First-principles data

Q: What does optB88-vdW on rev-vdW-DF2 geometries give for an ordered monolayer of the phosphonic acid C4H11O3P (R-PO(OH)2 → RPO3H* + H*, R = butyl, H* on a surface anion) on bare rutile GeO2(110) (remark: not checked against measurements; sensitive to the slab's thickness; a small difference, which magnifies errors; at one density or more, a proton has passed between the heads, so the equation gives their average form)?
A: The incremental reaction energy per added molecule (2.80 → 3.74 nm⁻², negative if exothermic) is -1.7 eV.